Calculated properties

formula  symmetry  case  functional  frequency below which heat is carried (50%) [cm-1]  frequency below which heat is carried (90%) [cm-1]
TaS$_{3}$  P2$_{1}$/m  at 600 K  r2SCAN+rVV10  35  127
RbZn$_{2}$(BO$_{3}$)Cl$_{2}$  R32  at 300 K  DFT-r2SCAN  52  166